{"formula": "MgCuAgZn6", "sg": "Cm", "xc": "PET-OMat-S (machine-learned potential)", "incompressibility [GPa]": 73}